{"compound": "CaPdAlGe", "space_group": "No. 160", "method": "PBEsol", "calculated VBM–CBM gap [eV]": 0.00}
{"compound": "Sc4AuCuAgCd", "space_group": "R-3m", "system": "2 + 2 superlattice", "method": "PBEsol", "atomic volume [A^3/atom]": 19.0}
{"compound": "TaAsP", "space_group": "Cm", "method": "HSE06", "ΔH_f [eV atom⁻¹]": -0.70}
{"compound": "HfZrNi₂Au₂Si₄", "space_group": "No. 115", "system": "(1+1) SL", "method": "rSCAN", "remark": "doubtful: it includes the strain energy of another functional's geometry", "ΔH_f [eV atom⁻¹]": -0.47}
{"compound": "SnZnS₂", "system": "2D sheet, two monolayers stacked with a 180° twist, sulfur over hollow sites", "method": "HISS", "calculated VBM–CBM gap [eV]": 0.00}
{"compound": "RbKAuP", "space_group": "No. 40", "method": "PBEsol", "ΔH_f [eV atom⁻¹]": -0.45}
{"compound": "AgAuP2O4", "space_group": "Pm", "system": "1 + 1 superlattice", "method": "HSE06+D3", "atomic volume [A^3/atom]": 15.6}
{"compound": "BaMg₂AuZn", "space_group": "No. 107", "method": "PBEsol", "atomic volume [A^3/atom]": 24.7}